First-principles data

## ZrFeS2 (space group Pmma)
HSE06 results
remark: not the ground state
magnetic moment: 0.8 Bohr magnetons per atom